With r²SCAN, we obtain for uranyl sulphate (UO₂(SO₄)) [P3₁, No. 144] an electronic permittivity of 2.81, a lowest optical vibration of 10 cm⁻¹, a highest vibration at Γ, with the longitudinal shift of 1234 cm⁻¹ and a width of negative permittivity between 770 and 1250 cm⁻¹ of 108 cm⁻¹.